Computed values

Q: What does HSE06-D3(BJ)//r²SCAN+rVV10 give for the reaction HfH3* + F* + H2(g) → HfH4* + HF(g) at a top Hf atom (originally bonded to 6 F) on HfOF<sub>2</sub> in the amorphous phase (surface unit cell of 1.39 nm²) (remark: not checked against measurements; one site of one small amorphous model)?
A: The reaction energy ΔE for taking up the ligand is 1.63 eV.

Q: What does ωB97M-V//r²SCAN+rVV10 give for the reaction Hf(C2H5)2* + F* + C2H6(g) → Hf(C2H5)3* + HF(g) at a top Hf atom (originally bonded to 6 F; already out on the surface, 6.3 Å from its lattice site) on F-covered monoclinic HfO<sub>2</sub>(-111), 18.3 F atoms/nm² (restructured surface, 1.31 nm² supercell) (remark: not checked against measurements; the surface has many rebuilt forms, and lower ones may exist; the surface is metastable, as it has a lower form)?
A: The reaction energy ΔE for taking up the ligand is 2.55 eV.